First-principles data

Q: What does HSE06 give for HfSi2O6 [C2/c]?
A: The calculated least direct gap is 6.45 eV and the calculated band gap with spin-orbit coupling is 6.37 eV.

Task: estimate the HSE06+D3 result for Ga2Mg2S3Se2 [P-3m1, no. 164].
Answer: calculated least direct gap 2.71 eV, calculated band gap with spin-orbit coupling 2.66 eV, density 3.98 g/cm³ and energy above competing phases 4 meV/atom

Task: estimate the HSE06 result for LiSbSe3Sn [P3m1, no. 156].
Answer: calculated least direct gap 0.37 eV and calculated band gap with spin-orbit coupling 0.27 eV

Q: What does HSE06 give for α-GaGeTe?
A: The calculated least direct gap is 0.96 eV.

Q: What does HSE06 give for Ba3F2In2O5 [I4/mmm, no. 139]?
A: The calculated least direct gap is 4.30 eV and the calculated band gap with spin-orbit coupling is 3.21 eV.

Task: estimate the HSE06 result for S5Sb2Te [Cmcm, no. 63].
Answer: calculated least direct gap 0.82 eV

When O3Y2 (C2/m) is measured, the density is 5.41 g/cm³ (monoclinic, theoretical (X-ray) density). When O3Y2 (Ia-3) is measured, the band gap is 5.6 eV (approximate). When O3Y2 (cubic, Ia-3) is measured, the band gap is 5.6 eV.
Task: estimate the HSE06 result for monoclinic O3Y2.
Answer: calculated least direct gap 5.84 eV, calculated band gap with spin-orbit coupling 5.62 eV, density 5.49 g/cm³ and energy above competing phases 48 meV/atom

Task: estimate the HSE06 result for Cs2Zn3S4 [Ibam].
Answer: calculated least direct gap 4.09 eV

Task: estimate the HSEsol result for AuCsSe3Sn [C2/m, no. 12].
Answer: calculated least direct gap 1.98 eV, calculated band gap with spin-orbit coupling 1.91 eV, density 5.65 g/cm³ and energy above competing phases 6 meV/atom

Q: What does HSE06 give for Mg2O8Zr3 [C2/m, no. 12]?
A: The calculated least direct gap is 5.61 eV.

Task: estimate the HSE06 result for Ag2TeBr6 [P21/c].
Answer: calculated least direct gap 2.74 eV and calculated band gap with spin-orbit coupling 2.51 eV

Q: What does HSE06 give for tetragonal Ge2O7Y2?
A: The calculated least direct gap is 5.83 eV and the calculated band gap with spin-orbit coupling is 5.82 eV.

Task: estimate the HSE06 result for CuGa8(BF4)7F4 [P1].
Answer: calculated least direct gap 2.62 eV

Q: What does HSE06 give for Ag2SnTe4Zn [I-4, no. 82]?
A: The calculated least direct gap is 0.85 eV and the calculated band gap with spin-orbit coupling is 0.62 eV.

Q: What does HSE06 give for Na2ReBr6 [R-3]?
A: The calculated least direct gap is 2.86 eV.

Q: What does HSE06 give for Ag2MgTe2 [P-3m1, no. 164]?
A: The calculated least direct gap is 1.45 eV.